| crystal | space group | method | result |
|---|---|---|---|
| HfTi2TaN4 | P2/m, No. 10 | r2SCAN meta-GGA | plasma frequency 7.62 eV; rms Fermi velocity 7.51 ×10⁵ m/s; resistivity times mean free path 6.63 ×10⁻¹⁶ Ω m²; lowest plasma frequency 7.21 eV; highest plasma frequency 7.85 eV; resistivity times mean free path along best axis 6.24 ×10⁻¹⁶ Ω m² |
| MgZr12Al3 | P4/mmm, No. 123 | r2SCAN meta-GGA | plasma frequency 2.92 eV; rms Fermi velocity 2.85 ×10⁵ m/s; resistivity times mean free path 17.6 ×10⁻¹⁶ Ω m²; lowest plasma frequency 2.90 eV; highest plasma frequency 2.98 eV; resistivity times mean free path along best axis 17.5 ×10⁻¹⁶ Ω m² |
| MnGe (manganese monogermanide) | P6_3/mmc, No. 194 | r2SCAN meta-GGA | plasma frequency 5.70 eV; rms Fermi velocity 8.75 ×10⁵ m/s; resistivity times mean free path 13.8 ×10⁻¹⁶ Ω m²; lowest plasma frequency 5.22 eV; highest plasma frequency 5.93 eV; resistivity times mean free path along best axis 12.9 ×10⁻¹⁶ Ω m² |
| HfSnBi | P4/nmm, No. 129 | r2SCAN+rVV10 | plasma frequency 4.52 eV; rms Fermi velocity 6.77 ×10⁵ m/s; resistivity times mean free path 17.4 ×10⁻¹⁶ Ω m²; lowest plasma frequency 2.91 eV; highest plasma frequency 5.14 eV; resistivity times mean free path along best axis 13.6 ×10⁻¹⁶ Ω m² |
| Ba3Pd7In2 | R-3m, No. 166 | r2SCAN meta-GGA | plasma frequency 3.13 eV; rms Fermi velocity 4.57 ×10⁵ m/s; resistivity times mean free path 24.2 ×10⁻¹⁶ Ω m²; lowest plasma frequency 2.65 eV; highest plasma frequency 3.92 eV; resistivity times mean free path along best axis 16.2 ×10⁻¹⁶ Ω m² |
| CaLaRh | R-3m, No. 166 | r2SCAN+rVV10 | plasma frequency 2.14 eV; rms Fermi velocity 4.06 ×10⁵ m/s; resistivity times mean free path 45.9 ×10⁻¹⁶ Ω m²; lowest plasma frequency 1.69 eV; highest plasma frequency 2.34 eV; resistivity times mean free path along best axis 39.5 ×10⁻¹⁶ Ω m² |
| Ca2Co2Ni15 | R-3m | r2SCAN meta-GGA | plasma frequency 3.50 eV; rms Fermi velocity 2.53 ×10⁵ m/s; resistivity times mean free path 15.1 ×10⁻¹⁶ Ω m²; lowest plasma frequency 3.48 eV; highest plasma frequency 3.55 eV; resistivity times mean free path along best axis 14.6 ×10⁻¹⁶ Ω m² |
| Ba2LaYS4 | P2/m, No. 10 | r2SCAN+rVV10 | plasma frequency 4.07 eV; rms Fermi velocity 6.78 ×10⁵ m/s; resistivity times mean free path 20.9 ×10⁻¹⁶ Ω m²; lowest plasma frequency 3.98 eV; highest plasma frequency 4.21 eV; resistivity times mean free path along best axis 19.6 ×10⁻¹⁶ Ω m² |
| HfTi5Zn4 | P4/mmm | r2SCAN meta-GGA | plasma frequency 2.32 eV; rms Fermi velocity 2.43 ×10⁵ m/s; resistivity times mean free path 25.1 ×10⁻¹⁶ Ω m²; lowest plasma frequency 0.93 eV; highest plasma frequency 2.76 eV; resistivity times mean free path along best axis 18.2 ×10⁻¹⁶ Ω m² |
| HfTa5B4 | P4/m, No. 83 | r2SCAN meta-GGA | plasma frequency 4.91 eV; rms Fermi velocity 5.99 ×10⁵ m/s; resistivity times mean free path 12.6 ×10⁻¹⁶ Ω m²; lowest plasma frequency 4.45 eV; highest plasma frequency 5.72 eV; resistivity times mean free path along best axis 9.32 ×10⁻¹⁶ Ω m² |
| Mg2Ag8In | Imm2 | r2SCAN meta-GGA | plasma frequency 6.79 eV; rms Fermi velocity 10.8 ×10⁵ m/s; resistivity times mean free path 12.0 ×10⁻¹⁶ Ω m²; lowest plasma frequency 6.76 eV; highest plasma frequency 6.83 eV; resistivity times mean free path along best axis 11.6 ×10⁻¹⁶ Ω m² |
| InTi2F8 | Immm, No. 71 | r2SCAN+U | plasma frequency 1.09 eV; rms Fermi velocity 2.17 ×10⁵ m/s; resistivity times mean free path 90.3 ×10⁻¹⁶ Ω m²; lowest plasma frequency 0.09 eV; highest plasma frequency 1.87 eV; resistivity times mean free path along best axis 30.4 ×10⁻¹⁶ Ω m² |
| Ba5Sr4 | I4/mmm, No. 139 | r2SCAN meta-GGA | plasma frequency 1.38 eV; rms Fermi velocity 2.08 ×10⁵ m/s; resistivity times mean free path 59.4 ×10⁻¹⁶ Ω m²; lowest plasma frequency 1.32 eV; highest plasma frequency 1.50 eV; resistivity times mean free path along best axis 47.6 ×10⁻¹⁶ Ω m² |
| LaTa2Ru2 | I4/mmm, No. 139 | r2SCAN meta-GGA | plasma frequency 3.72 eV; rms Fermi velocity 3.91 ×10⁵ m/s; resistivity times mean free path 14.7 ×10⁻¹⁶ Ω m²; lowest plasma frequency 3.02 eV; highest plasma frequency 4.02 eV; resistivity times mean free path along best axis 13.1 ×10⁻¹⁶ Ω m² |
| Pr3MnBi5 | P63/mcm | r2SCAN+rVV10 | plasma frequency 3.34 eV; rms Fermi velocity 5.85 ×10⁵ m/s; resistivity times mean free path 31.3 ×10⁻¹⁶ Ω m²; lowest plasma frequency 2.21 eV; highest plasma frequency 4.88 eV; resistivity times mean free path along best axis 17.1 ×10⁻¹⁶ Ω m² |
| La5PdIn4 | P4/mmm, No. 123 | r2SCAN meta-GGA | plasma frequency 3.27 eV; rms Fermi velocity 4.13 ×10⁵ m/s; resistivity times mean free path 21.7 ×10⁻¹⁶ Ω m²; lowest plasma frequency 2.65 eV; highest plasma frequency 3.54 eV; resistivity times mean free path along best axis 18.1 ×10⁻¹⁶ Ω m² |
| Y2Pt3InSi4 | P-4m2, No. 115 | r2SCAN meta-GGA | plasma frequency 4.59 eV; rms Fermi velocity 7.34 ×10⁵ m/s; resistivity times mean free path 18.6 ×10⁻¹⁶ Ω m²; lowest plasma frequency 2.59 eV; highest plasma frequency 5.32 eV; resistivity times mean free path along best axis 14.3 ×10⁻¹⁶ Ω m² |
| La2Ir2Pt2P3 | I-4m2, No. 119 | r2SCAN meta-GGA | plasma frequency 2.65 eV; rms Fermi velocity 3.22 ×10⁵ m/s; resistivity times mean free path 27.3 ×10⁻¹⁶ Ω m²; lowest plasma frequency 1.95 eV; highest plasma frequency 2.93 eV; resistivity times mean free path along best axis 22.7 ×10⁻¹⁶ Ω m² |
| Ba8In | I4/mmm, No. 139 | r2SCAN meta-GGA | plasma frequency 1.45 eV; rms Fermi velocity 2.41 ×10⁵ m/s; resistivity times mean free path 59.3 ×10⁻¹⁶ Ω m²; lowest plasma frequency 1.37 eV; highest plasma frequency 1.62 eV; resistivity times mean free path along best axis 50.9 ×10⁻¹⁶ Ω m² |
| Pt3Bi2Se2 | I213 | r2SCAN meta-GGA | plasma frequency 3.19 eV; rms Fermi velocity 6.37 ×10⁵ m/s; resistivity times mean free path 32.7 ×10⁻¹⁶ Ω m² |
| Au3Sb2 | R-3m, No. 166 | r2SCAN meta-GGA | plasma frequency 7.72 eV; rms Fermi velocity 11.1 ×10⁵ m/s; resistivity times mean free path 9.57 ×10⁻¹⁶ Ω m²; lowest plasma frequency 6.95 eV; highest plasma frequency 8.08 eV; resistivity times mean free path along best axis 8.97 ×10⁻¹⁶ Ω m² |
| Y2Pd3Al | P6_3/mmc, No. 194 | r2SCAN meta-GGA | plasma frequency 3.56 eV; rms Fermi velocity 3.81 ×10⁵ m/s; resistivity times mean free path 16.2 ×10⁻¹⁶ Ω m²; lowest plasma frequency 2.98 eV; highest plasma frequency 4.49 eV; resistivity times mean free path along best axis 10.0 ×10⁻¹⁶ Ω m² |
| ZrAu3Zn6 | P2_1/m, No. 11 | r2SCAN meta-GGA | plasma frequency 3.03 eV; rms Fermi velocity 4.20 ×10⁵ m/s; resistivity times mean free path 24.7 ×10⁻¹⁶ Ω m²; lowest plasma frequency 2.57 eV; highest plasma frequency 3.69 eV; resistivity times mean free path along best axis 17.7 ×10⁻¹⁶ Ω m² |
| LaYCoCu | Amm2 | r2SCAN meta-GGA | plasma frequency 3.36 eV; rms Fermi velocity 4.09 ×10⁵ m/s; resistivity times mean free path 18.9 ×10⁻¹⁶ Ω m²; lowest plasma frequency 2.45 eV; highest plasma frequency 3.94 eV; resistivity times mean free path along best axis 13.8 ×10⁻¹⁶ Ω m² |
| Mg3Al2 | P4_132, No. 213 | r2SCAN meta-GGA | plasma frequency 5.23 eV; rms Fermi velocity 7.52 ×10⁵ m/s; resistivity times mean free path 14.6 ×10⁻¹⁶ Ω m² |
| NpIr3B2 | P6/mmm, No. 191 | r2SCAN meta-GGA | plasma frequency 3.33 eV; rms Fermi velocity 4.13 ×10⁵ m/s; resistivity times mean free path 19.8 ×10⁻¹⁶ Ω m²; lowest plasma frequency 2.85 eV; highest plasma frequency 4.13 eV; resistivity times mean free path along best axis 12.9 ×10⁻¹⁶ Ω m² |
| PtCu6Au3 | P2_1/m, No. 11 | r2SCAN meta-GGA | plasma frequency 6.09 eV; rms Fermi velocity 8.28 ×10⁵ m/s; resistivity times mean free path 11.4 ×10⁻¹⁶ Ω m²; lowest plasma frequency 5.46 eV; highest plasma frequency 6.56 eV; resistivity times mean free path along best axis 9.88 ×10⁻¹⁶ Ω m² |
| LaPd4As2 | P4_2/mnm, No. 136 | r2SCAN meta-GGA | plasma frequency 3.67 eV; rms Fermi velocity 4.05 ×10⁵ m/s; resistivity times mean free path 16.0 ×10⁻¹⁶ Ω m²; lowest plasma frequency 3.01 eV; highest plasma frequency 4.72 eV; resistivity times mean free path along best axis 10.2 ×10⁻¹⁶ Ω m² |
| Ti2MnIr2AgGa2 | P-4m2, No. 115 | r2SCAN meta-GGA | plasma frequency 2.25 eV; rms Fermi velocity 2.42 ×10⁵ m/s; resistivity times mean free path 25.4 ×10⁻¹⁶ Ω m²; lowest plasma frequency 1.65 eV; highest plasma frequency 2.50 eV; resistivity times mean free path along best axis 21.0 ×10⁻¹⁶ Ω m² |
| LaCu8Zn4 | I4/mmm, No. 139 | r2SCAN meta-GGA | plasma frequency 4.98 eV; rms Fermi velocity 5.61 ×10⁵ m/s; resistivity times mean free path 12.2 ×10⁻¹⁶ Ω m²; lowest plasma frequency 4.52 eV; highest plasma frequency 5.20 eV; resistivity times mean free path along best axis 11.4 ×10⁻¹⁶ Ω m² |
| BiCuSnTe3 | P2_1/m, No. 11 | r2SCAN+rVV10 | plasma frequency 2.28 eV; rms Fermi velocity 4.84 ×10⁵ m/s; resistivity times mean free path 51.0 ×10⁻¹⁶ Ω m²; lowest plasma frequency 0.67 eV; highest plasma frequency 2.78 eV; resistivity times mean free path along best axis 32.7 ×10⁻¹⁶ Ω m² |
| Mg2Co5AlB2 | P4/mbm, No. 127 | r2SCAN meta-GGA | plasma frequency 3.48 eV; rms Fermi velocity 3.42 ×10⁵ m/s; resistivity times mean free path 15.1 ×10⁻¹⁶ Ω m²; lowest plasma frequency 2.53 eV; highest plasma frequency 4.84 eV; resistivity times mean free path along best axis 8.10 ×10⁻¹⁶ Ω m² |